DFT results

With r²SCAN with a full core hole, we obtain for an O atom (neighbours Ga at 1.82 Å (which has 5 O), Ga at 2.07 Å (6 O), In at 2.08 Å (5 O)) in amorphous InGaO_x (In/Ga = 1/5) (quenched sample no. 1, free of defects, convolved with a 1 eV broadening function, energies calibrated on the observed peak of ZnO) (remark: not checked against measurements; a learned potential made the glass) an oxygen K-edge photoabsorption cross section at peak 1 of 2 of 0.82 Mb and an oxygen K-edge photoabsorption cross section at peak 2 of 2 of 1.15 Mb.
Calculations on an O atom (neighbours Ga at 2.11 Å (which has 5 O), In at 2.18 Å (6 O), In at 2.18 Å (6 O), In at 2.31 Å (5 O)) in amorphous In-Ga oxide (In:Ga = 1:2) (defect-free, quenched sample 2, 1 eV broadening, energy scale calibrated to ZnO's measured peak) with r²SCAN with half a core hole (remark: not checked against measurements; a learned potential made the glass) yield an oxygen K-edge photoabsorption cross section at peak 1 of 3 of 0.92 Mb, an oxygen K-edge photoabsorption cross section at peak 2 of 3 of 0.94 Mb and a σ$_{abs}$ at the 3rd of 3 O K-edge peaks of 1.01 Mb.